| Crystal | System | Method | Bader charge on N in the ground state [e] | net Bader charge of the core-ionized nitrogen atom, core-hole charge included [e] |
|---|---|---|---|---|
| β-Si3N4(10-10) with 4.5 NH2 and 4.5 NH per nm² | surface N atom (bonded to 3 Si; 2.4 Å below the surface's top heavy atom; one of 12 alike) | r2SCAN on r2SCAN+rVV10 geometries | -2.31 | -1.71 |